baddeleyite (ZrO2), Tc substituting for Zr, charge 0, spin 3/2, about C1 symmetry, nucleus: Tc with 6 O at 1.94 to 2.16 Å, part of the defect and with the most spin by HSE06 (remark: transition-metal guests' couplings missed their lab check; the orbital term is left out, and may be large) -> principal value of A(⁹⁹Tc) smallest in magnitude -325 MHz, principal value of A(⁹⁹Tc) second largest in magnitude -343 MHz, ⁹⁹Tc principal hyperfine coupling constant of largest magnitude -354 MHz, ⁹⁹Tc isotropic HFCC from core polarisation alone -80.2 MHz